At the DD-r2SCANH level, N substituting for O in Cs2UO2Cl4 (C2/m) (12.5% N) shows a computed gap between filled and empty levels of 4.247 eV, a net spin moment of the cell of 1 μB and a largest spin moment on one atom of 0.528 μB.
At the DFT (LDA) level, the point defect P_{S} (1-fold site) in BiOS2Sb (P4/nmm, no. 129) (5% P doping) shows a computed gap between filled and empty levels of 0.000 eV.
At the HSE06+D3(BJ) level, the neutral point defect V_{Te} (3-fold site) in As2Te (P-3m1, no. 164) (63-atom host supercell) shows a computed gap between filled and empty levels of 0.000 eV.
According to HSE06+D3(BJ), the point defect As_{Sb} (site 1 of 3) in SbTe (P-3m1, no. 164) (1/24 substitution) has a computed gap between filled and empty levels of 0.097 eV.
At the DFT-HSE06 level, the point defect Ti_{Hg} in stannite Cu2HgSiTe4 (I-42m, no. 121) (1/4 substitution) shows a computed gap between filled and empty levels of 0.662 eV, a net spin moment of the cell of 2 μB and a largest spin moment on one atom of 1.577 μB.
According to HSE06+D3(BJ), PTe14Zr3 (P1, no. 1) (two widely spaced dopants) has a computed gap between filled and empty levels of 0.000 eV.
According to r2SCAN+D3(BJ)-ATM, Sb substituting for Se in MgCd3S2Se2 (Amm2) (1 in 8) has a computed gap between filled and empty levels of 0.000 eV.
At the DFT-HSE06 level, the point defect Mo_{V} in C4NbTa6V (P3m1, no. 156) (1/4 substitution) shows a computed gap between filled and empty levels of 0.000 eV.
At the TASK level, NiC4N6 (P42/mnm) shows a computed gap between filled and empty levels of 2.091 eV.
According to DD-r2SCANH, the point defect Br_{S} (site 1 of 3) in GeS2 (Fdd2, no. 43) (1/24 substitution) has a computed gap between filled and empty levels of 2.369 eV, a net spin moment of the cell of 1 μB and a largest spin moment on one atom of 0.234 μB.
According to PBEsol+U, the point defect Br_{Se} in ordered Hg0.75Zn0.25S0.5Se0.5 (Pmm2, no. 25) (1/8 substitution) has a computed gap between filled and empty levels of 0.000 eV.
According to r2SCAN+rVV10, a neutral Pb vacancy in La2PbCl2 (P-3m1) (30-atom cell) has a computed gap between filled and empty levels of 0.000 eV.
At the GW (G0W0@HSE06) level, the point defect Te_{Cl} in CClO2Pb (C2/m, no. 12) (1/8 substitution) shows a computed gap between filled and empty levels of 2.163 eV.
At the DFT-r2SCAN level, Mo3SeTe7V (P3m1, no. 156) shows a computed gap between filled and empty levels of 0.063 eV.
At the DFT-HSE06 level, Hg2GeSiAs4 (I-4) shows a computed gap between filled and empty levels of 0.017 eV.
At the r2SCAN+D3(BJ) level, the neutral point defect V_{K} (site 1 of 3) in BiK3O4 (P-1, no. 2) (32-atom host supercell) shows a computed gap between filled and empty levels of 0.559 eV.